Computed values

compound, system, method, remark, initial-state O 1s core-level binding energy shift relative to the O average in the defect-free film [eV], initial-state chemical shift of the O 1s XPS binding energy from the same atom's defect-free value [eV]
a-InGaO (In:Ga = 1:5), "O atom (bonded to 1 In and 2 Ga; 2.92 Å from the defect) at an O vacancy (charge +2; the missing O was bonded to 1 In and 2 Ga; nearest metals Ga at 2.1 Å, Ga at 2.3 Å, In at 2.4 Å, Ga at 3.1 Å and Ga at 3.2 Å)", DFT (r2SCAN), "not checked against measurements; a learned potential made the glass; includes a lasting rearrangement of the glass; without the cell's charged background, about 0.2 eV higher per unit of positive charge; with the core hole its sign may differ", 0.12, 0.44